Ge1 Hf1 Li2 O5 (P4/nmm, tetragonal) by r2SCAN+rVV10 -> bulk modulus B 134 GPa
Au1 S2 Tm1 (Pnma, orthorhombic) by r²SCAN (remark: 4f moments left out) -> magnetic moment 0.00 μ_B/atom
(01-15) Os3 W1 Zr2 surface (R-3m, rhombohedral) by r²SCAN -> E_vac − E_F 4.32 eV
Se1 Te1 W1 (P-6m2, hexagonal) by r2SCAN+rVV10 -> formation energy per atom -0.32 eV atom⁻¹
Ag1 In1 O6 Si2 (C2/c, monoclinic) by HSE -> calculated direct gap E_g^dir 3.82 eV, mass per unit volume 5.17 g/cm³, energy above the convex hull of competing phases 28 meV per atom
BP (P42/mnm) by r²SCAN -> mass per unit volume 2.82 g/cm³, energy above the convex hull of competing phases 151 meV per atom, cohesive energy per atom 5.12 eV atom⁻¹; vs experiment: BP (F-43m): cohesive energy 984 kJ/mol (heats of formation); BP (sphalerite, F-43m): density 2.97 g/cm³ (theoretical (X-ray) density)
Lu27In7ZrN35 (P3) by r²SCAN -> magnetic moment 0.00 μ_B/atom
Ag1 Cu1 Ru2 Sc2 Zr1 (I4mm, tetragonal) by r²SCAN -> volume 16.8 Å³ per atom
Ca9 H1 Pt6 (R-3, rhombohedral) by r²SCAN -> magnetic moment 0.00 μ_B/atom
N1 O1 Sn2 Zr3 (P2/m, monoclinic) by r²SCAN -> volume 17.1 Å³ per atom
(131) lanthanum trialuminide surface (Cmcm, orthorhombic) by r²SCAN -> E_vac − E_F 3.90 eV
Ag12 Cd12 Ga11 Sc1 Te36 (Cm, monoclinic), non-spin-polarized by r2SCAN+rVV10 -> volume 31.8 Å³ per atom